Computed values

When NaSr3Pd (space group I4mm, no. 107) is calculated with HSE06, the bulk elastic modulus is 14 GPa.

We ran SevenNet-0 (machine-learned potential) on Ta4V5 (space group P-3m1, no. 164) (in the Ta4Nb5 lattice) and found that its bulk elastic modulus is 89 GPa.